{"formula": "tetragonal ruthenium vanadium oxide Ru₂VO₆", "sg": "#136", "case": "same cell size and shape as Ta₂VO₆", "xc": "HSE06", "calculated VBM–CBM gap [eV]": 0.00}